DFT results

1. Fe2AlSi in P4/mmm: DFT-LDA ΔHf -0.64 eV atom⁻¹